Al substituting for Si at the (111) twin boundary in MnP-type NiSi, one solute atom per 1.14 nm²
functional: r2SCAN
remark: not checked against measurements
segregation energy from a substitutional site in bulk NiSi (negative if bound) (most stable site): 0.08 eV

BN (space group F-43m), B on N's site, charge 0, spin 1, about Cs symmetry, nucleus: B with 3 N at 1.53 to 1.57 Å and 1 B at 1.66 Å, 1.66 Å from the atom with the most spin
functional: HSE06
remark: the ground state is unsure; in a test radical the isotropic part was over 25% off the all-electron value
isotropic ¹¹B hyperfine coupling a: 29.0 MHz
axial ¹¹B hyperfine coupling b (A∥ = a + 2b): 8.54 MHz

amorphous oxide of In and Zn in the atomic ratio 2:1, O atom (neighbours Zn at 2.06 Å (which has 4 O), In at 2.12 Å (5 O), In at 2.16 Å (5 O), In at 2.52 Å (6 O); 1.9 Å from the defect) at an O vacancy (charge +2; the missing O was bonded to 3 In; nearest metals In at 1.9 Å, In at 2.2 Å, In at 2.5 Å, In at 3.0 Å and In at 3.2 Å)
functional: r2SCAN
remark: not checked against measurements; a learned potential made the glass; without the cell's charged background, about 0.2 eV higher per unit of positive charge; with the core hole its sign may differ
initial-state O 1s binding-energy shift (relative to its element's mean in the defect-free film): 0.20 eV
initial-state O 1s binding-energy shift (relative to the same atom without the defect): 0.34 eV

monoclinic HfO2 (space group P21/c), W on Hf's site next to interstitial H, net spin 0 μB at charge +3 and 1 μB at charge +2
functional: DD-r2SCAN
remark: the pair isn't bound at some charges; such values missed their lab check
emission width at 0 K (electron capture at charge +3): 0.57 eV

tungsten(IV) selenide, primary knock-on selenium atom, 2H polytype, coordination 3 to W, 150-atom box at 0 K, r2SCAN+rVV10-relaxed lattice, recoil direction about 3° from [0001], 47° away from a neighbour bond, impact parameter 0.2 Å relative to the Se atom 3.3 Å ahead, single 42.8 eV recoil trajectory
functional: r2SCAN molecular dynamics
distance of the struck atom from its site (at 62.37 fs): 2.40 Å
distance of the struck atom from its site (at 92.64 fs): 2.60 Å
distance of the struck atom from its site (at 138.68 fs): 2.63 Å
distance of the struck atom from its site (at 209.48 fs): 2.21 Å
distance of the struck atom from its site (at 311.07 fs): 1.35 Å
distance of the struck atom from its site (at 462.72 fs): 0.93 Å

In2O3 (amorphous), O atom (neighbours In at 2.06 Å (which has 5 O), In at 2.08 Å (5 O), In at 2.08 Å (5 O); 2.52 Å from the defect) at an O vacancy (charge +2; the missing O was bonded to 4 In; nearest metals In at 2.4 Å, In at 2.4 Å, In at 2.4 Å, In at 2.5 Å and In at 3.1 Å), 1 eV broadening, energies calibrated against the measured ZnO peak
functional: r2SCAN with half a core hole
remark: not checked against measurements; a learned potential made the glass
peak cross-section of the O K-edge absorption (1st of 4 peaks): 1.07 Mb
peak cross-section of the O K-edge absorption (2nd of 4 peaks): 0.64 Mb
peak cross-section of the O K-edge absorption (3rd of 4 peaks): 0.66 Mb
peak cross-section of the O K-edge absorption (4th of 4 peaks): 0.60 Mb

TiN(111), with a full layer of NH in the places of the next N, O atom (bonded to Ru, and to Ti of the surface; one of 2 alike) of intact adsorbed RuO4, coverage 1.08 per nm²
functional: r2SCAN ΔSCF on r2SCAN+rVV10 geometries
remark: not checked against measurements; an idealized termination; a bond of the surface opens
core-level O 1s binding-energy shift (relative to O bonded to Ru in gaseous RuO4, after adding the adsorbate-free surface's work function): -7.28 eV
initial-state part of the O 1s shift (relative to O bonded to Ru in gaseous RuO4, after adding the adsorbate-free surface's work function): -4.48 eV
final-state (screening) part of the O 1s shift (relative to O bonded to Ru in gaseous RuO4, after adding the adsorbate-free surface's work function): -2.80 eV

OOH adsorbed on Ru(0001) precovered with 2.9 PF3 per nm², 1.02 nm² cell
functional: rev-vdW-DF2
remark: an adsorbed state may be short-lived
shortest bond from adsorbate O to surface Ru: 2.11 Å
O-O bond length within the adsorbate: 1.56 Å
O-H bond length within the adsorbate: 0.98 Å

amorphous oxide of Ga and Zn in the atomic ratio 2:1, O atom (bonded to 2 Ga and 1 Zn at 1.80 to 1.99 Å) (the higher in coupling of 2 such), quenched structure 3, no defects
functional: HSE06 on r2SCAN geometries
remark: such values missed their lab check; a learned potential made the glass
quadrupole coupling C_Q of ¹⁷O: 5.98 MHz

atomic H adsorbate on the Si termination of NiSi2(111) after preadsorption of Cl to an areal density of 8.7 atoms/nm², simulation cell of 1.15 nm² in the surface plane
functional: RPBE//rev-vdW-DF2
remark: the same calculation in rev-vdW-DF2 missed its lab check on clean surfaces; the surface itself rearranges
formation energy (against H2(g)): 0.06 eV
change in adsorption energy from the clean surface (positive if weaker): 0.28 eV

a Ga vacancy near the interface of Al2SiO5 on GaN(0001), 6.1 Å into the GaN from interface 1, the Ga face, (0001), of GaN against Al2SiO5, at a site bonded to 4 N, Fermi level at the VBM of GaN, against α-Ga
functional: HISS
remark: one site in one model; the defect moves or rebonds away from this site; not converged with the cell's size; a hybrid's energy for a metal is a doubtful reference; not checked against measurements
formation energy (charge +3): 3.83 eV

cubic Y2O3 (space group Ia-3), vacancy of Y, on the Y site with 6 O neighbours at a mean 2.28 Å, net spin 2 μB at charge +1 and 1 μB at charge 0
functional: HISS
remark: the host also self-traps holes; such values missed their lab check
vertical emission energy if radiative (hole capture at charge 0): 0.16 eV
vertical photoionization energy (hole release from charge +1): 2.97 eV